First-principles data

Q: What does LDA give for vacancy-ordered double perovskite cesium hexaiodostannate ([001] axis strained uniaxially by +2%)?
A: The computed energy band gap is 0.00 eV.